Calculated properties

bixbyite In<sub>2</sub>O<sub>3</sub> [Ia-3], Mo–O complex (Mo<sub>In</sub>–O<sub>i</sub>), charge state +1, C1 symmetry / HSE06 at r2SCAN's lattice / O–Mo bond length at the defect: 1.765 Å
bare β-Ga2O3(010), surface O atom (bonded to Mo of the adsorbate; 0.1 Å above the adsorbate-free surface's top heavy atom) beside intact adsorbed MoF6, coverage 0.73 per nm² / r2SCAN+rVV10 (remark: the surface is metastable, as it has a lower form; partly dissociated, with a bond stretched by over 18%; at best metastable, as a reacted form is lower; a bond of the surface opens) / oxygen–molybdenum bond distance to the adsorbate: 1.73 Å
unpassivated diamond (100) 2×1 with symmetric dimers, O atom (bonded to Mo, and to C of the surface) of intact adsorbed MoO2Cl2, adsorbed at a surface density of 0.99 × 10¹⁴ per cm² / r2SCAN+rVV10 (remark: partly dissociated, with a bond stretched by over 18%) / O–Mo bond length: 1.97 Å / adsorbate–surface O–C bond length: 1.41 Å / height above the topmost non-hydrogen atom of the adsorbate-free surface: 1.4 Å